{"formula": "hexagonal GaAuZr4N2", "sg": "#187", "xc": "DFT (r2SCAN)", "DOS at the Fermi level (SOC included) [per eV per atom]": 0.42}
{"formula": "cubic Tl3Ca", "sg": "#221", "xc": "DFT (r2SCAN)", "DOS at the Fermi level (SOC included) [per eV per atom]": 0.31}